DFT results

MnS<sub>4</sub>TiZn (Imma); r2SCAN; resistivity times mean free path along worst axis: 55.2 ×10⁻¹⁶ Ω m²
FFrO<sub>2</sub>Se (P2<sub>1</sub>/m); r2SCAN; distance to the next valence band: 0.02 eV
BaNi<sub>3</sub>O<sub>14</sub>P<sub>4</sub> (P2<sub>1</sub>/c); r2SCAN+U; volume: 12 Å³ per atom
OSn (Pbcm); r2SCAN+rVV10 shifted to the HSE06 gap; refractive index at long wavelengths: 2.56; electronic permittivity: 6.53; refractive index at 589 nm: 2.80; birefringence at long wavelengths: 0.156; birefringence at 589 nm: 0.209; onset of direct absorption at 1 per μm: 2.92 eV [expt.: OSn (P4/nmm): refractive index = 2.78 (at 589 nm)]
Pd6Au5Al (Cmmm); r2SCAN; absorption of a small sphere in water (400 to 700 nm): 20 μm²/μm³; absorption of a small sphere in water (700 to 1350 nm): 4.8 μm²/μm³
Cl<sub>7</sub>Cu<sub>2</sub>Rb<sub>3</sub> (Ccce); HSE06; theoretical least direct gap: 2.44 eV
ordered Sr<sub>0.5</sub>Ca<sub>0.5</sub>O (P4/mmm); r2SCAN; mean Bader basin volume (Sr): 16.0 Å³; mean Bader basin volume (Ca): 12.6 Å³; mean Bader basin volume (O): 16.9 Å³
Pt<sub>6</sub>Rh<sub>5</sub>W (Immm); r2SCAN; interband ε2 (3 eV): 17; interband ε2 (5 eV): 5.6